{"compound": "hexagonal lanthanum oxide", "system": "N–vacancy complex (N_O–V_La), charge -3, spin 1/2, on the O site with 6 La at a mean 2.73 Å, about C1 symmetry, nucleus: La with 6 O at 2.28 to 2.84 Å and 1 N at 2.73 Å, 2.73 Å from the atom with the most spin, mean of 2 alike", "method": "HSE06", "remark": "the isotropic part lacks core polarization", "isotropic ¹³⁹La hyperfine coupling a [MHz]": -15.7, "axial ¹³⁹La hyperfine coupling b (A∥ = a + 2b) [MHz]": 3.08}
{"compound": "monoclinic zirconia", "space_group": "#14", "system": "F–La complex (F_O–La_Zr), charge +1, spin 1/2, on the O site with 3 Zr at a mean 2.09 Å, about C1 symmetry, nucleus: La with 6 O at 2.29 to 2.44 Å and 1 F at 2.32 Å, part of the defect, 2.36 Å from the atom with the most spin", "method": "r2SCAN on HSE06 geometries", "remark": "a lower, rearranged state exists; the isotropic part lacks core polarization", "isotropic ¹³⁹La hyperfine coupling a [MHz]": 128, "axial ¹³⁹La hyperfine coupling b (A∥ = a + 2b) [MHz]": 42.5}
{"compound": "ordered Hf0.5Zr0.5O2", "space_group": "#7", "system": "F–La complex (F_O–La_Hf), polar orthorhombic phase, Hf and Zr in alternate (001) planes, charge +1, spin 1/2, on the O site with 1 Hf and 2 Zr at a mean 2.11 Å, about C1 symmetry, nucleus: La with 7 O at 2.29 to 2.98 Å and 1 F at 2.45 Å, part of the defect, 2.32 Å from the atom with the most spin", "method": "PBEsol on HSE06 geometries", "remark": "a lower, rearranged state exists; the isotropic part lacks core polarization", "isotropic ¹³⁹La hyperfine coupling a [MHz]": 61.9, "axial ¹³⁹La hyperfine coupling b (A∥ = a + 2b) [MHz]": 52.6}
{"compound": "alpha-Al2O3", "space_group": "R-3c", "system": "La on Al's site next to La on Al's site, charge -1, spin 1/2, about C1 symmetry, nucleus: La with 10 O at 2.18 to 3.04 Å, part of the defect and with the most spin", "method": "HSE06", "remark": "hardly checked against measurements for such a metal; the orbital term is left out, and may be large; the isotropic part lacks core polarization", "isotropic ¹³⁹La hyperfine coupling a [MHz]": 141, "axial ¹³⁹La hyperfine coupling b (A∥ = a + 2b) [MHz]": 8.13}
{"compound": "hafnon (hafnium silicate)", "system": "La-for-Hf substitution, charge +1, spin 1, about C1 symmetry, nucleus: La with 8 O at 2.31 to 2.46 Å, part of the defect, 4.84 Å from the atom with the most spin", "method": "HSE06", "remark": "the defect's images may have set the spin's place; the isotropic part lacks core polarization", "isotropic ¹³⁹La hyperfine coupling a [MHz]": 11.8, "axial ¹³⁹La hyperfine coupling b (A∥ = a + 2b) [MHz]": -4.05}
{"compound": "monoclinic hafnium oxide", "system": "La–Y complex (La_Hf–Y_Hf), charge -1, spin 1/2, about C1 symmetry, nucleus: La with 7 O at 2.24 to 2.44 Å, part of the defect, 2.3 Å from the atom with the most spin", "method": "DD-PBE0 on HSE06 geometries", "remark": "this charge is never the stable one; the isotropic part lacks core polarization", "isotropic ¹³⁹La hyperfine coupling a [MHz]": 170, "axial ¹³⁹La hyperfine coupling b (A∥ = a + 2b) [MHz]": 53.8}